DFT results

c-In<sub>2</sub>O<sub>3</sub>, Mg<sub>In</sub> defect, charge -1, S6 symmetry, local vibrational mode: the only one, in a phonon gap | r²SCAN (remark: may lie within the host's longitudinal optical band) | proportion of the vibrational mode's kinetic energy localised on the magnesium of the defect: 0.36 | vibration angle of the defect's Mg atom from a ⟨111⟩ direction: 1 degrees
GaN (gallium nitride), V<sub>Ga</sub>–P<sub>N</sub> pair, charge -3, Cs symmetry, local vibrational mode: the 2nd highest of 3, in a phonon gap | r²SCAN | proportion of the vibrational mode's kinetic energy localised on the phosphorus of the defect: 0.72 | fraction of the mode's kinetic energy on a Ga atom 2.23 Å from the defect's P atom (larger fraction of 2 such atoms): 0.16 | kinetic energy fraction of the mode localized on the smaller contributor of the 2 Ga neighbors at 2.23 Å from the defect P: 0.07 | vibration angle of the defect's P atom with respect to the c-axis: 72 degrees
InP (indium phosphide), P<sub>In</sub>–Be<sub>In</sub> pair, charge +1, Cs symmetry, local vibrational mode: the 3rd highest of 14 found about its light atoms | r²SCAN (remark: further local modes may be missing; the cell may be too small) | proportion of the vibrational mode's kinetic energy localised on the phosphorus of the defect: 0.52 | fractional contribution to the mode's kinetic energy from one P neighbor 2.27 Å from the defect P (top contributor of 2 such neighbors): 0.12 | proportion of the vibrational mode's kinetic energy localised on the beryllium of the defect: 0.10 | modal kinetic energy fraction (one P at 2.28 Å from the defect P): 0.08 | mode KE fraction on a P neighbor at 2.27 Å from the defect P (lower value of 2 such neighbors): 0.05 | modal kinetic energy fraction (one P at 2.29 Å from the defect P): 0.04
polar orthorhombic HfO<sub>2</sub> (space group Pca2<sub>1</sub>), N<sub>O</sub>–C<sub>O</sub> pair, charge +3, at a 3-fold site of O, C1 symmetry, local vibrational mode: the highest of 2, shared by the defect's C and N | r²SCAN (remark: the structure may be metastable in r2SCAN) | proportion of the vibrational mode's kinetic energy localised on the carbon of the defect: 0.56 | proportion of the vibrational mode's kinetic energy localised on the nitrogen of the defect: 0.43
θ-Al<sub>2</sub>O<sub>3</sub>, H<sub>i</sub>–Hf<sub>Al</sub> pair, charge -1, Cs symmetry, local vibrational mode: the 3rd highest of 3 | r²SCAN | proportion of the vibrational mode's kinetic energy localised on the hydrogen of the defect: 0.97